DFT results

Task: estimate the r2SCAN meta-GGA result for an O atom (bonded to 1 In, 1 Ga and 1 Zn; 4.00 Å from the defect) at interstitial H (charge +1; as a hydroxyl; nearest metals Ga at 2.3 Å, Zn at 2.5 Å, Zn at 2.7 Å, In at 2.8 Å and In at 3.5 Å) in amorphous phase of InGaZnO₄ (270 K/ps quench) (remark: not checked against measurements; a learned potential made the glass; includes a lasting rearrangement of the glass; without the cell's charged background, about 0.2 eV higher per unit of positive charge; with the core hole its sign may differ).
Answer: initial-state O 1s core-level binding energy shift relative to the O average in the defect-free film 0.19 eV and ΔE_B(O 1s, initial state) with respect to the same site in the defect-free cell 0.00 eV